Calculated properties

Within DFT-r2SCAN, GaMgNi2 (Fm-3m) is found to have an average DOS within approximately ±0.4 eV of the Fermi level of 0.565 states/eV per atom.